First-principles data

crystal, symmetry, system, theory, average volume per atom [Å3/atom]
Ca2ZrSiO6, "P4/mmm, No. 123", 2/2 SL, vdW-DF3-opt1, 11.7